First-principles data

Crystal & Space group & System & Method & Result \\
\hline
KMo₃S₃ & P6₃/m, #176 & - & r2SCAN meta-GGA & formation enthalpy -0.9 eV atom⁻¹ \\
OsSbTe & P2₁/c, #14 & - & r2SCAN meta-GGA & total magnetic moment per atom 0.0 μ_B/atom \\
Ni₃RhH₄ & Pm-3m, #221 & - & r2SCAN meta-GGA & total magnetic moment per atom 0.1 μ_B/atom \\
NaAuTe & Cmcm, #63 & - & r2SCAN, of the electrons alone, at long wavelengths & refractive index n 2.509; Δn 0.580 \\
Na3AgSn2O6 & C2/m & temperature: 300 & Boltzmann equation in PET-MAD, on a structure that the potential relaxed and DFT didn't & coherence fraction κC/κL at 300 K (MLIP, BTE) 7 %; Γ_4ph/Γ_total of heat-carrying modes (300 K, BTE, ML potential) 8 %; phonon MFP at 50% of cumulative κL at 300 K from the Boltzmann transport equation with an MLIP 12.9 nm \\
Si₂B₃O₄N₃ & Cm, #8 & - & r2SCAN meta-GGA & formation enthalpy -2.2 eV atom⁻¹ \\
BaHgSnS₄ & Ama2, #40 & - & r2SCAN+rVV10 & formation enthalpy -1.0 eV atom⁻¹ \\
Tl3PTeSe2 & Cm & - & r2SCAN+rVV10 & total magnetic moment per atom 0.0 μ_B/atom \\